monoclinic hafnium dioxide, Nb–H defect pair (Nb<sub>Hf</sub>–H<sub>i</sub>), charge -1, spin 1/2, about C1 symmetry, nucleus: Nb with 1 H at 1.76 Å and 7 O at 2.08 to 2.32 Å, part of the defect and with the most spin by DFT-HSE06 (remark: not checked against measurements) => ⁹³Nb quadrupolar coupling constant (C<sub>Q</sub>) -46.5 MHz, η 0.86
lead zirconate titanate 50/50 (space group R3m), Br incorporated on the O sublattice (BrO), site 9b, coordination 1 Ti + 1 Zr, d<sub>avg</sub> = 2.05 Å, Δμ = 0 relative to the pure elements by r2SCAN with HSE06 band edges (remark: not converged with the cell's size; not checked against measurements) => defect formation energy at mid-gap 3.63 eV, defect charge state q (E<sub>F</sub> at midgap) 1 e
otherwise H-covered Si(110), band of the antisymmetric Ge-H stretch of GeH3 bonded to Si (one mode per cell) at the reacting site after the step Ge2H6(g) → GeH3* + GeH3* (at two bonded surface atoms (bare Si and bare Ge)), 1.3 nm² cell by DFT-PBEsol (remark: the product may have lower forms) => average interatomic distance in the bonds that stretch 1.540 Å
amorphous oxide of In and Ga in the atomic ratio 1:5, O atom (bonded to 3 Ga; 3.42 Å from the defect) at interstitial H (charge -1; as a hydroxyl; nearest metals In at 2.5 Å, Ga at 2.6 Å, Ga at 2.6 Å, In at 3.0 Å and Ga at 3.2 Å) by DFT-r2SCAN (remark: not checked against measurements; a learned potential made the glass; metals trap two of the electrons, and in HSE06 such forms are almost never as stable as charge +1; without the cell's charged background, about 0.2 eV higher per unit of positive charge; with the core hole its sign may differ) => O 1s XPS binding energy shift (initial-state approximation) referenced to the mean of all O sites in the defect-free film 0.49 eV, initial-state contribution to the O 1s binding energy shift, referenced to the same atom with no defect present 0.17 eV
O vacancy with added H and F near the interface of HfO2/SiO2 on Si(001), 0.1 Å into the amorphous SiO<sub>2</sub> from interface 1, the upper (001) face of silicon against SiO<sub>2</sub> by DFT-HSE06 (remark: one site in one model; not checked against measurements) => E<sub>bind</sub> (free H and F atom reference, >0 = bound), q = 0 in both initial and final states 7.05 eV, binding energy (positive if bound) relative to a free H atom and a free F atom (Fermi level at the VBM of Si) 7.05 eV, binding energy (positive if bound) relative to a free H atom and a free F atom (Fermi level at mid-gap of Si) 7.05 eV, binding energy (positive if bound) relative to a free H atom and a free F atom (Fermi level at the CBM of Si) 7.05 eV
a-Ta<sub>2</sub>O<sub>5</sub> with 4.7 OH/nm², etch step *Ta + *OH + HCl(g) → *Ta-Cl + H2O(g) (HCl turning OH into H2O), surface unit cell of 1.27 nm² by ωB97M-V//r2SCAN+rVV10 (remark: not checked against measurements; a better way to the gas may need less; one patch of a glass that a learned potential made; the surface is metastable, as it has a lower form) => E<sub>des</sub> of the gaseous product 1.31 eV
monoclinic zirconium oxide, Al–Ge defect pair (AlZr–GeZr), most stable geometry for each charge state by DFT-r2SCAN (remark: not checked against measurements) => trace of the relaxation volume tensor for q = -3, E<sub>F</sub> at the VBM 10.4 Å³, ΔV<sub>rel</sub> (q = -3, E<sub>F</sub> = E<sub>C</sub>) 10.0 Å³, gradient of formation energy against tensile biaxial strain, (001) plane, charge -3, p-type limit (E<sub>F</sub> at VBM) -40 meV/%, dE_f/dε (uniaxial stress ∥ [100], tensile ε > 0, q = -3, E<sub>F</sub> = E<sub>VBM</sub>) -190 meV/%
oxygen vacancy with an added hydrogen atom near the interface of orthorhombic Hf<sub>0.5</sub>Zr<sub>0.5</sub>O<sub>2</sub>(100) deposited on amorphous SiO<sub>2</sub>, located 5.9 Å inside the orthorhombic Hf<sub>0.5</sub>Zr<sub>0.5</sub>O<sub>2</sub> layer from interface 1 by TASK (remark: one site in one model; the same calculation in HSE06 missed its lab check) => thermodynamic transition level (+1/-1) with respect to the valence band maximum of orthorhombic Hf<sub>0.5</sub>Zr<sub>0.5</sub>O<sub>2</sub> 4.48 eV